Simulation summary

o-phase Hf0.5Zr0.5O2 MIM stack with TiN(111) as both electrodes, Si on Zr's site (2.1 Å into the orthorhombic Hf0.5Zr0.5O2 from the electrode's outer plane that the polarization points towards; nearest its centre are Si at 0.0 Å, O at 1.8 Å and Ti at 2.6 Å) in a stack by PBEsol on r2SCAN geometries (remark: atoms' shifts narrowly missed their lab check; one small model of the interface; includes a wider rearrangement of the stack; atoms move off their sites; the stack's own moments are left out) => defect-induced initial-state Zr 3d core-level shift for one atom 3.3 Å from the defect center -0.67 eV, defect-induced initial-state N 1s core-level shift for one atom 3.4 Å from the defect center 0.02 eV, defect-induced initial-state Ti 2p core-level shift for one atom 3.5 Å from the defect center -0.47 eV, defect-induced initial-state O 1s core-level shift for one atom 3.6 Å from the defect center -0.10 eV
amorphous Hf0.5Zr0.5O2 on amorphous SiO2, O vacancy (charge 0; 2.7 Å into the amorphous Hf0.5Zr0.5O2 from the interface; nearest its centre are Zr at 1.9 Å, O at 2.0 Å and Hf at 2.0 Å) in a stack by PBEsol on HSE06 geometries (remark: atoms' shifts narrowly missed their lab check; one small model of the interface) => defect-induced initial-state Zr 3d core-level shift for one atom 1.9 Å from the defect center -0.31 eV, defect-induced initial-state O 1s core-level shift for one atom 2.0 Å from the defect center 0.33 eV, defect-induced initial-state Hf 4f core-level shift for one atom 2.0 Å from the defect center -0.19 eV, defect-induced initial-state Hf 4f core-level shift for one atom 2.1 Å from the defect center -0.11 eV, defect-induced initial-state O 1s core-level shift for one atom 2.4 Å from the defect center 0.13 eV, defect-induced initial-state O 1s core-level shift for one atom 2.5 Å from the defect center 0.15 eV